First-principles data

Calculations on a (110)-oriented MnRhNiGa surface (space group #216) (6.2 Å thick film) with HSE06 hybrid DFT yield a workfunction of 4.3 eV.
With HSE06 hybrid DFT, we obtain for a (110)-oriented PdNiCu surface (space group #107) (9.4 Å thick film) (remark: doubtful: the cells may be in different spin or electronic states, so their differences needn't come from the stated change) a workfunction of 4.6 eV.
Calculations on a (11-20)-oriented Ba2NiP surface (space group #160) (8.2 Å thick film) with r2SCAN meta-GGA yield a workfunction of 2.2 eV.
Calculations on a (110) film of Zr4N (thickness ≈ 11 Å, Hf substituted for the outermost Zr) with HSEsol (remark: doubtful: this k-mesh is coarse for a metal) yield a workfunction of 3.2 eV.
With r2SCAN+SOC, we obtain for a (0001)-oriented Ag3Zn3Al surface (space group #176) (11.1 Å thick film) (remark: doubtful) a workfunction of 4.6 eV.
Calculations on a (110)-oriented Sc5Zn4Al surface (space group #123) (9.3 Å thick film) with HSE06 hybrid DFT yield a workfunction of 3.9 eV.
With HISS, we obtain for a (010)-oriented In4HgTe3 surface (space group #13) (8.7 Å thick film) a workfunction of 4.9 eV.
With vdW-DF3-opt1, we obtain for a (010)-oriented NbV2C surface (space group #63) (4.4 Å thick film) a workfunction of 4.1 eV.
With DFT (PBEsol), we obtain for a (100)-oriented Ru3Al2B2 surface (space group #65) (7.6 Å thick film) a workfunction of 4.5 eV.
Calculations on a (10-10)-oriented Mg3Y3Au2Ga surface (space group #189) (19.7 Å thick film) with MS-PBEl yield a workfunction of 3.2 eV.
With rev-vdW-DF2, we obtain for a (001) film of Mg2Sc2Zr (~11 Å thick, indexed on the ordered crystal's axes, outermost Mg replaced by Hg) a workfunction of 4.2 eV.
With HSE06 hybrid DFT, we obtain for a (110)-oriented W2IrPt surface (space group #123) (9.6 Å thick film) a workfunction of 4.8 eV.